Simulation summary

Formula & System & Functional & Remark & Shortest bond length Mo-Mo [Å] & Longest bond length Mo-Mo [Å] & Bond length Mo-Cl (to the adsorbate) [Å] \\
\hline
bare Mo(110) & surface Mo atom (bonded to 10 Mo, and to Cl of the adsorbate; level with the adsorbate-free surface's top heavy atom; one of 6 alike) beside reacted Cl2 (split into 2 × Cl (on Mo)), coverage 0.89 per nm² & r2SCAN+rVV10 & other products may be lower & 2.60 & 3.15 & 2.56 \\